Computed values

Compound; Functional; Remark; Result
W(110)/Ta-ended Ta2N(0001) (ε-Fe2N structure) interface; r2SCAN+rVV10; -; "work of interfacial separation per unit area 6.84 J/m^2; work of adhesion (lesser of the work of separation and twice the metal surface energy) 6.84 J/m^2; contact angle θ 41.6 °; interfacial spacing d 2.27 angstrom"
Cmc21 BaZnF4(010) on I-42d CuInSe2(110); r2SCAN+rVV10; -; "interface separation energy 0.548 J/m^2; d_min (film–substrate) 2.25 angstrom; interface dipole potential step ΔV -0.757 eV"
rhombohedral InSe(0001) covered by cubic LiI(100); r2SCAN+rVV10; -; "interface separation energy 0.188 J/m^2; d_min (film–substrate) 3.74 angstrom; interface dipole potential step ΔV -0.138 eV"
monoclinic As2Se3(010) covered by cubic La2Zr2O7(110); r2SCAN+rVV10; -; "interface separation energy 0.324 J/m^2; d_min (film–substrate) 2.64 angstrom; interface dipole potential step ΔV -0.152 eV"
cubic ZrN(100) covered by cubic ZrRu(100); r2SCAN+rVV10; -; "interface separation energy 5.13 J/m^2; d_min (film–substrate) 2.11 angstrom; ΔΦ (ZrRu relative to ZrN) 1.94 eV"
monoclinic Ag2ZnSiS4(010) covered by trigonal SnSe2(0001); r2SCAN+rVV10; -; "interface separation energy 0.304 J/m^2; d_min (film–substrate) 2.81 angstrom; interface dipole potential step ΔV -0.307 eV"
Pm-3m ScAl3(111) on P-3m1 La2O3(0001); r2SCAN+rVV10; this method failed a lab check: work of separation; interface separation energy 1.06 J/m^2
cubic NaBr(100) covered by hexagonal MnAs(10-10); r2SCAN+rVV10; this method failed a lab check: work of separation; interface separation energy 0.207 J/m^2
cubic InP(110) covered by cubic BaZrO3(110); r2SCAN+rVV10; -; "interface separation energy 1.24 J/m^2; d_min (film–substrate) 2.19 angstrom; interface dipole potential step ΔV -1.11 eV"
P4/nmm WO3(001) on P63mc GaN(11-20); r2SCAN+rVV10; -; "interface separation energy 0.647 J/m^2; d_min (film–substrate) 1.97 angstrom; interface dipole potential step ΔV 0.191 eV"
cubic Li3Sb(100) covered by tetragonal TiAl(110), coincidence cell 2; r2SCAN+rVV10; this method failed a lab check: work of separation; interface separation energy 1.28 J/m^2
trigonal Sm2O2Se(01-11) covered by cubic InSb(110); r2SCAN+rVV10; -; "interface separation energy 0.342 J/m^2; d_min (film–substrate) 2.29 angstrom; interface dipole potential step ΔV 0.796 eV"
Fm-3m Au(111) on I4/mmm Pt2Si(101), fit 2; r2SCAN+rVV10; -; "interface separation energy 2.21 J/m^2; d_min (film–substrate) 2.64 angstrom; ΔΦ (Au relative to Pt2Si) 0.189 eV"
rhombohedral B(01-12) covered by hexagonal GaN(10-10); r2SCAN+rVV10; -; "interface separation energy 2.85 J/m^2; d_min (film–substrate) 1.48 angstrom; interface dipole potential step ΔV -0.751 eV"
F-43m CdTe(100) on Pnma Ca2Ge(100); r2SCAN+rVV10; -; "interface separation energy 1.51 J/m^2; d_min (film–substrate) 2.68 angstrom; interface dipole potential step ΔV 2.88 eV"
trigonal Pd3P2S8(0001) covered by orthorhombic Ca3SiO(110); r2SCAN+rVV10; -; "interface separation energy 2.00 J/m^2; d_min (film–substrate) 2.17 angstrom; interface dipole potential step ΔV -2.21 eV"
cubic KCl(110) covered by orthorhombic MoO3(100); r2SCAN+rVV10; -; "interface separation energy 0.190 J/m^2; d_min (film–substrate) 2.69 angstrom; interface dipole potential step ΔV 0.564 eV"
tetragonal MnGa(001) covered by cubic VN(100), coincidence cell 2; r2SCAN+rVV10; -; "interface separation energy 2.56 J/m^2; d_min (film–substrate) 2.00 angstrom"
cubic CdTe(110) covered by rhombohedral RbNdS2(10-14); r2SCAN+rVV10; -; "interface separation energy 0.382 J/m^2; d_min (film–substrate) 2.59 angstrom; interface dipole potential step ΔV -1.12 eV"
cubic Mg3NF3(100) covered by cubic MgO(100); r2SCAN+rVV10; -; "interface separation energy 2.10 J/m^2; d_min (film–substrate) 2.11 angstrom; interface dipole potential step ΔV -0.827 eV"
Cmcm CaSO4(001) on P61 In2Se3(10-10), fit 2; r2SCAN+rVV10; -; "interface separation energy 0.628 J/m^2; d_min (film–substrate) 2.24 angstrom; interface dipole potential step ΔV -0.548 eV"
cubic HfPdSn(100) covered by cubic LiF(100); r2SCAN+rVV10; -; "interface separation energy 0.399 J/m^2; d_min (film–substrate) 2.16 angstrom; interface dipole potential step ΔV -1.80 eV"
tetragonal SnO2(100) covered by cubic Ag(110), coincidence cell 2; r2SCAN+rVV10; this method failed a lab check: work of separation; interface separation energy 1.06 J/m^2
Pt(001)/Sr-ended SrHfO3(010) (orthorhombic perovskite structure) interface; r2SCAN+rVV10; this method failed a lab check: a work of adhesion's change between two substrates; "work of interfacial separation per unit area 1.51 J/m^2; work of adhesion (lesser of the work of separation and twice the metal surface energy) 1.51 J/m^2; contact angle θ 113 °"